LiGdHg10Se4S8 (space group P1) by r2SCAN+rVV10 -> density ρ 7.17 g cm⁻³, E_hull (compound itself excluded from the hull) 90 meV/atom, cohesive energy E_c 2.49 eV per atom
Cs₂AgTaTe₄ (space group No. 70) by r2SCAN+rVV10 -> density ρ 5.50 g cm⁻³, E_hull (compound itself excluded from the hull) -16 meV/atom, cohesive energy E_c 3.68 eV per atom
RuPd₄Al₄Sn₂ (space group No. 164) by DFT (r2SCAN) -> density ρ 8.13 g cm⁻³, E_hull (compound itself excluded from the hull) 127 meV/atom, cohesive energy E_c 4.59 eV per atom, density of states at the Fermi level 0.49 per eV per atom
Rb3Nb8O12 (space group I4/mmm) by DFT (r2SCAN) -> density ρ 5.79 g cm⁻³, E_hull (compound itself excluded from the hull) 52 meV/atom, cohesive energy E_c 6.14 eV per atom, density of states at the Fermi level 0.24 per eV per atom
Hf₂Zr₃Si₃ (space group No. 193) by DFT (r2SCAN) -> density ρ 7.85 g cm⁻³, cohesive energy E_c 6.32 eV per atom, density of states at the Fermi level 0.408 per eV per atom
LaSc₂O₄ (space group No. 63) by DFT (r2SCAN) -> density ρ 5.46 g cm⁻³, E_hull (compound itself excluded from the hull) 71 meV/atom, cohesive energy E_c 6.93 eV per atom, density of states at the Fermi level 0.20 per eV per atom
PdCu₂Zn₅ (space group No. 139) by DFT (r2SCAN) -> density ρ 8.84 g cm⁻³, E_hull (compound itself excluded from the hull) 15 meV/atom, cohesive energy E_c 2.64 eV per atom, density of states at the Fermi level 0.26 per eV per atom
Zr2IrAl3 (space group P63/mmc) by DFT (r2SCAN) -> density ρ 7.40 g cm⁻³, E_hull (compound itself excluded from the hull) 11 meV/atom, cohesive energy E_c 5.72 eV per atom, density of states at the Fermi level 0.53 per eV per atom
MoONH (space group No. 156) by r2SCAN+rVV10 -> density ρ 5.62 g cm⁻³, E_hull (compound itself excluded from the hull) -47 meV/atom, cohesive energy E_c 5.19 eV per atom
Li4CoFe3O8 (space group Pmma) by DFT (r2SCAN) -> density ρ 4.53 g cm⁻³, cohesive energy E_c 4.81 eV per atom
B1 AlN by r2SCAN+rVV10 -> density ρ 4.17 g cm⁻³, E_hull (compound itself excluded from the hull) 145 meV/atom, cohesive energy E_c 5.81 eV per atom [measured: AlN (P63mc): cohesive energy 5.76 eV per atom (heats of formation); AlN (wurtzite, P63mc): density 3.3 g/cm³ (298 K)]
Ac₅Si₄ (space group No. 191) by DFT (r2SCAN) -> density ρ 7.54 g cm⁻³, E_hull (compound itself excluded from the hull) 33 meV/atom, cohesive energy E_c 4.65 eV per atom, density of states at the Fermi level 0.74 per eV per atom
Mg₂Sn₃Se₅S₃ (space group No. 198) by r2SCAN+rVV10 -> density ρ 4.75 g cm⁻³, E_hull (compound itself excluded from the hull) 53 meV/atom, cohesive energy E_c 3.61 eV per atom
WNiPt (space group No. 11) by DFT (r2SCAN) -> density ρ 17.62 g cm⁻³, E_hull (compound itself excluded from the hull) 19 meV/atom, cohesive energy E_c 6.30 eV per atom, density of states at the Fermi level 0.49 per eV per atom
K₂Nb(O₂)F₅ (space group No. 63) by r2SCAN+rVV10 -> density ρ 3.23 g cm⁻³, cohesive energy E_c 4.76 eV per atom
RbPb₂I₅ (space group No. 140) by vdW-DF3-opt2 -> density ρ 6.17 g cm⁻³, E_hull (compound itself excluded from the hull) 3 meV/atom